Simulation summary

FeAl6 (space group Cmcm), neutral B interstitial, 28-atom cell, Al-rich; WC (remark: doubtful: it includes the strain energy of another functional's geometry); formation energy 1.5 eV
Ca3P2O8 (space group #166), silicon dopant on a phosphorus site (Si(P)), 25% Si; PW91; net spin magnetic moment per cell 1 μB; maximum atom-resolved spin moment 0.257 μB
LaTe3, Br substituting for Te (4-fold site) in a sheet, 1 in 24; LDA; ΔE_sub -2.2 eV
Ag4Bi4Se7S (space group #160); PBEsol; ΔEf -0.3 eV/atom